monoclinic zirconium oxide (P21/c), Ca_Zr–Cl_O complex, charge -2, spin 1/2, on the O site with 3 Zr at a mean 2.09 Å, about C1 symmetry, nucleus: Zr with 7 O at 2.06 to 2.29 Å, 5.56 Å from the atom with the most spin by DD-PBE0 on HSE06 geometries (remark: not checked against measurements) → ⁹¹Zr quadrupole coupling constant CQ -25.7 MHz